Formula	Space group	System	Functional	Calculated band gap [eV]
AlBeGaTe4	I-4, No. 82	(001) biaxial strain, ε_∥ = +1.6%, ε_⊥ = 0	DFT-r2SCAN	1.46
SrCaGe2Se4	P2/m	-	DD-r2SCANH	2.12
AlBrS	Pmn21, No. 31	lattice fixed to that of GaSBr	HSE06+D3	3.82
CrTiAs2	P-3m1	-	r2SCAN+SOC	0.00